Computed values

At the PBEsol on r2SCAN geometries level, In on Si's site in WSi2 in I4/mmm (remark: not checked against measurements; may not be converged with the cell's size) shows a dissolution energy of In with elemental bulk In and Si as reference states of 2.44 eV. According to r2SCAN+rVV10, one He atom in amorphous SiO2 network (site of lowest insertion energy in one supercell, nearest atom of the unperturbed glass 3.05 Å from its center, tightest contact He–O 3.05 Å) (remark: not checked against measurements; a learned potential made the glass) has an incorporation energy relative to the isolated gas species (negative if bound) of -0.04 eV and a zero-point energy correction to the solution energy of 0.01 eV.